Simulation summary

When La2ScAlO6 (R-3) is calculated with HSE06 (remark: doubtful: it includes the strain energy of another functional's geometry), the mixing energy relative to LaAlO3 and LaScO3 in the R-3c structure is 11.05 meV/atom.